DFT (PBEsol) gives a neutral vacancy on the vanadium sublattice (next to 14 V) in orthorhombic V3Al in Cmmm (36-atom cell, Al-rich) a formation enthalpy of 3.1 eV.
r2SCAN meta-GGA gives Zn replacing Sn (site 1 of 3) in tetragonal Ba2Pt3AgSn4 in P-4m2 (1 in 16) a lattice parameter a of 4.760 Å, a c-axis length of 10.81 Å, an average nearest-neighbor distance at the 4-coordinate dopant site of 2.704 Å and a volumetric strain based on volume per atom of -0.725 %.
rVV10 predicts that monoclinic HfNb2Te6 in C2/m has a V/N of 29 Å³/atom.
r2SCAN+D3(BJ) gives a sheet of Mg2BrI3 in Pm (3 layers) an electron affinity (EA) of 2.4 eV.